First-principles data

Compound; Method; Remark; std. dev. over sites of the occupied defect KS level, charge -1 [eV]
O-vacancy–H complex, i.e. one H sitting in V_O, in a-In2O3 (150 atoms per supercell); HISS; "a learned potential made the glass; not checked against measurements; leaves out levels buried in the valence band; some of its traps are shallow in r2SCAN, and may ionise in a larger cell"; 0.31